Calculated properties

- β-Si$_3$N$_4$, Ta$_\text{Si}$, charge +1, no free-carrier scattering, 1e20 defects/cm³, averaged over directions: HSE06 (partly with r²SCAN force constants) + T-matrix and Boltzmann transport (remark: the same calculation in r2SCAN missed its lab check on dopants that give free carriers; the defect's scattering is probably a little low; this method makes the pure crystal's conductivity far too high) 300 K thermal resistivity rise due to defects 12 m K/kW